Crystal  Space group  System  Functional  Atomic volume [Å^3/atom]
AlGa2PAs2  I-4m2, #119  [100] axis strained uniaxially by +1%  GFN1-xTB (tight binding)  22.8